{"formula": "CuIrNiAl", "sg": "R3m", "xc": "optB88-vdW", "calculated band gap [eV]": 0.00}